## Co in Fm-3m, Cu impurity on the (111) surface, Cu adatom attached to the close-packed B-type step (triangular microfacet) of unreconstructed vicinal (332), terrace width 11.3 Å, one Cu per 7.3 Å of step
GGA-PBEsol results
remark: converged only to about 0.04 eV
work function change relative to the clean surface: -0.09 eV

## Rh in Fm-3m, In impurity on the (111) surface, unreconstructed stepped (332) surface, 12.3 Å wide terraces, close-packed B steps with triangular microfacets, one step-edge Rh replaced by In every 8.0 Å along the edge
GGA-PBEsol results
remark: converged only to about 0.04 eV
work function change relative to the clean surface: -0.02 eV